[r2SCAN ΔSCF on r2SCAN+rVV10 geometries] clean Pt(111), surface Pt atom (bonded to 9 Pt, and to C of the adsorbate; 0.2 Å above the adsorbate-free surface's top heavy atom; one of 3 alike) beside intact adsorbed Mo(CO)6, adsorbed at an areal density of 0.94/nm² (remark: its lab check passed, but had no case like this; at best metastable, as a reacted form is lower): Pt 4f7/2 core-level binding energy (CLBE, Fermi-level reference, aligned to one measured peak) = 71.82 eV, Pt 4f7/2 BE shift from the substrate signal = 0.76 eV, Pt 4f7/2 CLS in the initial-state approximation, relative to the substrate peak = 0.40 eV, Pt 4f7/2 final-state shift vs. the substrate line = 0.36 eV
[RPBE ΔSCF on r2SCAN+rVV10 geometries] clean Mo(110), Pt atom (bonded to 4 C, and to 4 Mo of the surface) of intact adsorbed Pt(MeCp)Me3, adsorbed at an areal density of 0.89/nm² (remark: its lab check passed, but had no case like this; partly dissociated, with a bond stretched by over 18%; its calibration, in a metal, may not carry over; less sure for a transition metal in a compound): Pt 4f7/2 core-level binding energy (CLBE, Fermi-level reference, aligned to one measured peak) = 72.71 eV